DFT results

BeSe2 [P6_3/mmc, hexagonal], under 2 GPa pressure by GFN1-xTB (tight binding) => enthalpy relative to the Pnnm structure 7.490 meV/atom